Computed values

rutile GeO₂, Hg(Ge), charge -1, spin 1/2, about D2h symmetry, nucleus: Ge with 6 O at 1.78 to 1.93 Å, 3.5 Å from the atom with the most spin, mean of 4 alike / HSE06 (remark: the isotropic part lacks core polarization) / isotropic hyperfine coupling A_iso of the ⁷³Ge nucleus 1.17 MHz / uniaxial part (A∥ − A_iso)/2 of the Ge-73 hyperfine tensor -0.05 MHz
single interstitial Ni atom in a-ZrO₂, charge +2, mean over cells / r2SCAN+rVV10 on r2SCAN geometries (remark: not checked against measurements; a learned potential made the glass; a lower path may be missing; an electronic state is unsure) / activation barrier for moving 10 Å from the ground-state site 3.09 eV
amorphous Ga-Zn oxide (Ga:Zn = 1:5), O atom (bonded to 1 Ga and 3 Zn at 1.93 to 2.07 Å), defect-free, quenched sample 6 / LAK on r2SCAN geometries (remark: such values missed their lab check; a learned potential made the glass) / ¹⁷O quadrupole coupling constant (C_Q) 2.25 MHz
bond cleavage in H₂O* to yield OH* and H* on Mo(110) with an acetylacetonate adlayer of 2.3 ligands nm⁻², 1.75 nm² cell, acac: acetylacetonate / harmonic transition-state theory on optB88-vdW//rev-vdW-DF2 (remark: the same calculation in rev-vdW-DF2 missed its lab check on clean surfaces' barriers; the layer rearranges into a lower form than its reference; the layer has a lower arrangement that the search missed; the barrier may be too high, as the path starts above the reactants' lowest state) / common logarithm of the rate constant of the back reaction in s⁻¹ per site, at 300 °C and unit coverages -2.0
reaction of the H₂PO₄⁻ anion with Si(OSiH₃)₂(OH)–OH (model compound for SiO₂) that cleaves the Si–O linkage in water, 3 further explicit waters, etchant at 1 mol/L, associative path / ωB97M-V/SMD//B3LYP-D4 (remark: this method missed its lab check) / Gibbs free energy change from the separated reactants to the product complex at 25 °C 6.9 kJ/mol
amorphous GeSe, reaction Ge-Ge + H2S → Ge-SH + H-Ge of one molecule with one Ge-Ge bond, at the bond with the lowest transition state found / r2SCAN on r2SCAN+rVV10 geometries (remark: barely checked against measurements; a learned potential made the glass; probably about 0.2 eV too low, to judge by coupled cluster on molecules) / activation energy Ea from the lowest-energy pre-reaction state at the bond 0.50 eV
bare AlN(10-10), Ga atom (bonded to 3 C, and to N of the surface) of intact adsorbed GaEt3, coverage 1.08 per nm² / r2SCAN ΔSCF on r2SCAN+rVV10 geometries (remark: its lab check passed, but had no case like this; its calibration, in a metal, may not carry over; at best metastable, as a reacted form is lower) / BE(Ga 2p3/2) relative to E_vac of the surface prior to adsorption (single-line experimental calibration) 1121.81 eV
hydroxylated (0001) surface of α-Al₂O₃ with a bridging OH density of 15.3 nm⁻², N atom (in a molecule with no bond to the surface; bonded to C and Mo; one of 2 alike) of intact adsorbed Mo(NtBu)2(NMe2)2, coverage 0.73 per nm² / r2SCAN+rVV10 / nitrogen–carbon bond length 1.44 Å / nitrogen–molybdenum bond length 1.76 Å / z − z(top heavy atom of the adsorbate-free surface) 4.2 Å
InAlP₂ (P-4m2) with C replacing 6.25% of the P atoms, i.e. 1.4×10²¹ C atoms per cm³, ordered alloy, periodic array of neutral dopants, at the undoped r2SCAN lattice, no spin-orbit coupling / LAK on r2SCAN geometries (remark: not checked against measurements) / valence band maximum minus Fermi energy for the pristine crystal with an equal number of holes in the rigid-band picture 0.282 eV / Fermi-level DOS of the undoped crystal in the rigid-band approximation (RBA) at the same hole density p 9.7e+21 per eV per cm³
cubic AlSc (space group Pm3̄m), copper diffusing by the vacancy mechanism, on Al's site, paired with a vacancy of Al / RPBE on r2SCAN geometries (remark: the same calculation in r2SCAN missed its lab check; the whole cell distorts, so it may depend on the cell's size) / Q at fixed vacancy concentration 2.43 eV
the aqueous cleavage of the Si-O bond of SiF3-OSi(OH)3 (a cluster model of SiO2) by OH⁻, 1 further explicit water, etchant at 1 mol/L, an alternative to the lowest path found, associative path / r2SCAN-D4/SMD//B3LYP-D4 (remark: this method missed its lab check; with so few waters the barrier may be far off) / maximum Gibbs energy rise from the reactants or any minimum to a later transition state at 25 °C 81.6 kJ/mol
an O vacancy with added H near the interface of amorphous HfO2 on amorphous Al2O3, 0.9 Å into the amorphous Al2O3 from interface 1 / HISS (remark: one site in one model; shallow levels aren't counted; the passivant doesn't stay bonded at the defect; a nearby site is lower; a lower state of another sort isn't counted; includes a wider rearrangement of the stack; its depth differs with its charge) / most stable defect charge state with the Fermi energy at the amorphous HfO₂ valence-band edge 3 e / thermodynamically stable charge state for EF at the a-HfO₂ CBM -1 e
alpha-GaN, Fᵢ–Mn(Ga) complex, charge +1, spin 1, about Cs symmetry, nucleus: Ga with 4 N at 1.93 to 2.01 Å, 3.24 Å from the atom with the most spin, mean of 2 alike / HSE06 (remark: may be spin-contaminated) / ⁶⁹Ga quadrupole coupling constant 17.9 MHz / EFG asymmetry parameter η 0.17 / net spin within the atom's Voronoi cell 0.008 electrons / s contribution to the site's PAW-sphere spin magnetisation 0.003 electrons / spin-up minus spin-down p occupation in the atom's PAW sphere 0.005 electrons
amorphous Ga-Zn-O with Ga:Zn = 5:1, O atom (neighbours Ga at 1.77 Å (which has 4 O), Ga at 1.79 Å (5 O)), defect-free, quenched sample 1, 1 eV broadening, energy scale calibrated to ZnO's measured peak / r2SCAN with a full core hole (remark: not checked against measurements; a learned potential made the glass) / O K-edge XANES peak height (absolute cross section, peak 1 of 2) 0.89 Mb / O K-edge XAS peak cross-section (peak 2 of 2) 0.84 Mb
H-passivated Si(001)-2×1, reaction Si(SiH3)4(g) + H* → Si(SiH3)3* + SiH4(g) (exchange with a surface group; the two bonds swap partners) at a surface Si atom, 2.36 nm² cell / RPBE//r2SCAN+rVV10 (remark: not checked against measurements) / energy barrier relative to the adsorbed reactants 2.91 eV / ΔETS (vs. separated reactants) 3.36 eV / Ea,rev (from adsorbed products) 2.70 eV / overall Ea (max. rise from any state to a later state, incl. desorption) 3.36 eV
O vacancy in the vicinity of the a-SiO₂/a-ZrO₂ interface, 1.4 Å into the amorphous SiO2 from interface 2, at a site bonded to 2 Si + 1 Zr / HSE06 (remark: one site in one model; a metastable level; this method missed its lab check; includes rebonding) / E − EV of amorphous ZrO₂ for the vertical +1 → +2 transition 1.01 eV / E_relax after vertical transition (+1 → +2) 3.18 eV / configuration coordinate displacement ΔQ for the +2/+1 transition 11.3 amu^½ Å
F diffusing outward at the Cu(110) surface, 1.8 F atoms/nm², from its most stable site 2.15 to 4.3 Å deep to that on the surface / rev-vdW-DF2 (remark: not checked against measurements; a whole plane shifted sideways, so it may depend on the slab's size; metastable, as a structure with a displaced host atom lies lower; the saddle leads to a state with a displaced host atom; not the effective barrier, as the route passes a lower minimum that would trap the atom) / energy of the saddle point relative to the starting site, without zero-point energy 0.03 eV
N substituting for O, with F added, near the a-Al₂O₃/a-InGaZnO₄ interface, 2.5 Å into the amorphous InGaZnO4 from interface 1 / TASK (remark: one site in one model; a metastable level in HSE06; the glass itself may hold the carrier; the same calculation in HSE06 missed its lab check) / thermodynamic charge-state transition energy (0/-1) measured from the valence band top of amorphous InGaZnO₄ 0.23 eV
Ir(CH₂CHCH₂)(CO)₃* → Ir(CH₂CCH₂)(CO)₃* + H* on Ir(211) already carrying 7.7 × 10¹⁴ CO/cm², 1.82 nm² cell / r2SCAN+rVV10//rev-vdW-DF2 (remark: the same calculation in rev-vdW-DF2 missed its lab check on clean surfaces' barriers; an adsorbed state may be short-lived; it may split as it lands) / reaction barrier measured from the adsorbed reactant 0.14 eV
transition state for the gas-phase protolysis reaction SnH₃Cl + H₂ → SnH₄ + HCl, singlet path / ωB97X-D3(BJ) / absolute value of the imaginary frequency 1024 cm-1 / length of the additional Sn-H bond between the two reactants 2.11 Å / Mayer bond order of the additional Sn–H bond between the two reactants 0.17 / Hirshfeld charge of the first reactant fragment -0.04 e
TS3 for NH₃-assisted Si–N hydrolysis of Si(NH₂)(OH)₂-NH₂ (Si3N4 cluster model) in water, 3 further explicit waters, etchant at 1 mol/L, associative path; at this point: Si-N breaks / B3LYP-D4/C-PCM / Si-N bond distance (bond to the leaving group) 2.725 Å / absolute value of the imaginary frequency 114 cm-1
free-standing (100)-oriented anatase TiO₂ film (I41/amd, 8 cation layers thick), 2×1 cell, with 2 × (O replaced by 2 Cl) on each face per 72 Å² cell / r2SCAN on r2SCAN+rVV10 geometries (remark: not checked against measurements) / surface energy γ (mean of both faces, relative to the crystal and free HCl and H2O at 0 K) 0.29 J m⁻² / reaction energy ΔEr of the pristine film with HCl, releasing H₂O, per O replaced by 2 Cl (negative if favourable) -1.116 eV / absolute vacuum-level difference between the two surfaces 0.00 eV
ferroelectric orthorhombic HfO₂, Hᵢ–Sr(Hf) complex, in its lowest form at each charge / DD-r2SCAN (remark: not checked against measurements) / V_rel (q = -1, EF = VBM) 14.9 Å3 / relaxation volume in charge state -1 with the Fermi level at the conduction band minimum 13.1 Å3 / slope of defect formation energy vs. (001) biaxial tensile strain, charge state -1, Fermi level at VBM -286 meV/% / strain derivative of the defect formation energy under uniaxial tension along [100], charge state -1, Fermi level at the VBM -63 meV/%
F on O's site in amorphous In-Ga oxide (In:Ga = 1:5), mean over 6 sites with 3 Ga around the replaced O / HSE06 (remark: a learned potential made the glass; not checked against measurements) / Fermi level, counted upwards from the conduction band minimum, at which the ion takes two electrons and parts into a neutral O vacancy and a distant ion (charge +1) 0.34 eV
monoclinic ZrO₂, Vac(O)–Ta(Zr) complex, in its lowest form at each charge / r²SCAN (remark: not checked against measurements) / acceptor ionization energy (-1/0) 4.05 eV / pressure coefficient of the (0/-1) transition level relative to the valence band maximum 6 meV/GPa / linear pressure coefficient of E_CBM − ε(0/-1) -5 meV/GPa
Pd-doped Σ7 (213̄0)[0001] symmetric tilt grain boundary of hcp Ru, substituting for Ru 1.1 Å from the boundary plane, one solute atom per 0.61 nm² / r²SCAN (remark: this method missed its lab check) / E_seg relative to a substitutional site in bulk Ru (negative if bound) -0.30 eV
an O vacancy near the interface of amorphous SiO2 on β-Ga2O3(010), 3.7 Å into the β-Ga2O3 from interface 1, at a site bonded to 3 Ga / HSE06 (remark: one site in one model) / net spin magnetic moment in charge state 0 0.00 μB / d(Ga–Ga), shortest across the vacancy in the 0 charge state 2.58 Å
Al on Si's site near the interface of SiO2 on the polar faces of Al0.25Ga0.75N, 1.7 Å into the amorphous SiO2 from interface 1, the metal face, (0001), of Al0.25Ga0.75N against SiO2, at a site bonded to 4 O / r²SCAN (remark: one site in one model; one charge is only metastable; involves a charge at which the stack's own anions bond to each other; the same calculation in HSE06 missed its lab check) / Fermi level position above the Al₀.₂₅Ga₀.₇₅N VBM where the stable charge state changes between +1 and 0 -0.14 eV
aqueous H₃PO₄ cleavage of the B-N bond of the B(NH₂)(OH)-NHB(NH₂)₂ cluster, a model of boron nitride, 3 further explicit waters, etchant at 1 mol/L, associative path / ωB97M-V/SMD//B3LYP-D4 (remark: this method missed its lab check; probably overstates the barrier, as another protonated group would leave first) / gas-phase electronic term ΔE‡_gas of the Gibbs energy of activation at 25 °C 12.9 kJ/mol / contribution of implicit solvation to the free energy of activation at 25 °C 43.7 kJ/mol / ΔZPE term of the free-energy barrier ΔG‡ at 25 °C -7.8 kJ/mol / thermal enthalpy correction to ΔG‡ (excluding ZPE) at 25 °C -0.1 kJ/mol / −TΔS‡ at 25 °C -0.3 kJ/mol
4H-SiC (space group P63mc), Ge on Si's site next to interstitial H, on the quasi-cubic site of Si, net spin 1 μB at charge 0 and 0 μB at charge -1 / HISS + one-dimensional multiphonon theory with HSE06 coupling (remark: one charge is never the lowest (negative U); the pair isn't bound at some charges; such values missed their lab check badly, and real capture can be far faster) / electron capture cross section by direct multiphonon emission at 300 K for the defect in charge state 0 2.5e-19 cm²
amorphous InGaZnO_x (In/Ga/Zn molar ratio 1/3/2), O atom (bonded to 1 Ga and 3 Zn; 3.45 Å from the defect) at an O vacancy (charge +2; the missing O was bonded to 2 Ga and 1 Zn; nearest metals Ga at 2.0 Å, Zn at 2.2 Å, Ga at 2.2 Å, Ga at 2.9 Å and Ga at 2.9 Å) / LAK on r2SCAN geometries (remark: such values missed their lab check; a learned potential made the glass) / ¹⁷O quadrupole coupling constant (C_Q) 4.33 MHz
Cu(hfac)(cod)* → Cu(cyclo[CCH₂CH₂CHCHCH₂CH₂CH])(hfac)* + H* on θ-CuAl₂(001), Al-terminated, + 1.6 CH₃CH(CH₂)CH₃/nm², 1.83 nm² cell, cod: 1,5-cyclooctadiene, hfac: hexafluoroacetylacetonate / harmonic transition-state theory on optB88-vdW//rev-vdW-DF2 (remark: the same calculation in rev-vdW-DF2 missed its lab check on clean surfaces' barriers; the surface itself rearranges; an adsorbed state may be short-lived; it may split as it lands; the layer has a lower arrangement that the search missed; the barrier may be too high, as the path starts above the reactants' lowest state; the barrier may be too low, as DFT didn't follow the whole path; may be too fast, as any rise to the separated fragments isn't counted) / log10(kf/s⁻¹) at 200 °C 2.9 / log10(kf/s⁻¹) at 300 °C 4.6 / log10(kf/s⁻¹) at 400 °C 5.8